{"compound": "S diffusion along the Σ9 (114)[1-10] STGB in fcc Rh", "method": "r²SCAN", "remark": "this method missed its lab check", "substitutional S energy relative to the most stable S site there [eV]": 0.00, "relative energy of the substitutional S–vacancy pair on Rh sites, referenced to the most stable S state there [eV]": 0.74, "relative energy of the S interstitial or interstitialcy, referenced to the most stable S state there [eV]": 0.04}
{"compound": "interfacial diffusion of S along the N-terminated Rh(111)–TiN(111) coincidence boundary", "system": "16:13 supercell match, relative rotation 13.9°, with the strain (-0.4% and -0.4%) applied to TiN", "method": "RPBE", "remark": "the same calculation in r2SCAN missed its lab check; an idealized interface", "substitutional S energy relative to the most stable S site there [eV]": 0.02, "relative energy of the substitutional S–vacancy pair on Rh sites, referenced to the most stable S state there [eV]": 0.00}